Computed values

[N12-SX] NbMoSeTe3 (P3m1), biaxial ε_∥ = -1.5%, (0001) plane: net magnetic moment = 0.1 μB per atom
[AK13] Ge2Si (I-4m2): calculated band gap = 1.4 eV
[HSE06 hybrid DFT] Rb2Na4Ag2S3O (Pm): shear modulus (Hill average) = 5.26 GPa, Young's modulus (Hill average) = 14.40 GPa, highest zone-centre vibration of the computed cell = 558.2 cm⁻¹, Poisson's ratio (Hill average) = 0.369, longitudinal speed of sound in a polycrystal = 2.902 km/s, transverse speed of sound in a polycrystal = 1.323 km/s
[SevenNet-l3i5 (machine-learned potential)] Mn5NiSn2N2 (I4/mmm): elastic Debye temperature = 414.2 K
[HSE06 hybrid DFT] MnCo2Pb (Fm-3m) (remark: doubtful): longitudinal speed of sound in a polycrystal = 3.513 km/s, transverse speed of sound in a polycrystal = 2.056 km/s, elastic Debye temperature = 266.4 K
[r2SCAN meta-GGA] ScInS2 (R-3m): mean electron effective mass = 0.87 electron masses
[GGA-PBEsol] Ca2Au3Si (R-3m) (remark: without LO-TO splitting): highest zone-center phonon frequency = 251 cm⁻¹
[optPBE-vdW] CdZn3Se3Te (P3m1): lowest optical phonon at the zone centre (negative if imaginary) = 26.18 cm⁻¹
[GW (G0W0@r²SCAN)] Ga2AlInP4 (Cm): calculated band gap = 1.3 eV
[HSE06 hybrid DFT] SrZrP2O8 (C2/m), at the lattice parameters of BaZrP2O8: calculated smallest direct gap = 5.866 eV
[r2SCAN meta-GGA] Ba4In2AlGaO10 (Imm2): static dielectric constant = 15
[SevenNet-l3i5 (machine-learned potential)] SnGe2C (Pmm2) (remark: doubtful: it relaxed to a cell whose proportions differ from the given one's by over 8%): volume = 20 Å³ per atom
[r2SCAN meta-GGA] CaC2N2Se2 (C2/c) (remark: doubtful: the cell may not be fully relaxed; without LO-TO splitting): highest zone-center phonon frequency = 2074 cm⁻¹
[r2SCAN meta-GGA] Nb2Cu3Ag (P-6m2): formation energy = 0.1 eV per atom
[SevenNet-l3i5 (machine-learned potential)] LaRhGa (C2/m) (remark: doubtful: it relaxed to a cell whose proportions differ from the given one's by over 8%): lowest optical phonon at the zone centre (negative if imaginary) = 62.67 cm⁻¹
[GW (G0W0@r²SCAN)] NaZnP (P63/mmc): calculated band gap = 2.2 eV